Q: What does r2SCAN+rVV10 give for YAg2Te3 (space group C2/m)?
A: The band centre from the Fermi level (filled shells, Te 5p) is -2.07 eV.

Q: What does r2SCAN+rVV10 give for AmCsSe2 (space group No. 166)?
A: The band centre from the Fermi level (filled shells, Se 4p) is -2.16 eV.

Q: What does r2SCAN+rVV10 give for IrIn6Bi2 (space group Amm2)?
A: The band centre from the Fermi level (filled shells, Bi 6s) is -10.82 eV, the electrons per atom (filled shells, Bi 6p) is 3.2 and the band centre from the Fermi level (filled shells, Bi 6p) is -2.89 eV.

Q: What does r2SCAN give for As2PS3Y6 (space group No. 12)?
A: The band centre from the Fermi level (filled shells, P 3p) is -3.45 eV, the electrons per atom (filled shells, S 3p) is 4.7 and the band centre from the Fermi level (filled shells, S 3p) is -5.26 eV.